When Cd5SeS2Te2 (space group #8) is calculated with HSE, the formation energy referenced to the Imm2 phases of Cd5S3Te2 and Cd5Se3Te2 is 1.597 meV per atom.